Computed values

| crystal | space group | theory | net magnetic moment μ [μB/atom] |
|---|---|---|---|
| WMoSe2S2 | P-6m2 | HSE06+D3 | 0.00 |